HSE predicts that the (010) surface of Sc3Co2Si4 in C2/m (3.9 Å film) (remark: doubtful: it includes the strain energy of another functional's geometry) has a surface energy of 1.9 J/m².
r²SCAN gives a (010)-oriented LiAlSe2 surface in Pna2_1 (d_slab = 16.5 Å) a surface energy of 0.5 J/m².
PET-OMAD-S (machine-learned potential) gives a (100)-oriented Pd3InSn2 surface in Cmcm (d_slab = 12.2 Å) a surface energy of 1.1 J/m².
PET-MAD-S 1.6 (machine-learned potential) gives a (0001)-oriented Au2Zn3 surface in P-3m1 (d_slab = 10.6 Å) a surface energy of 1.0 J/m².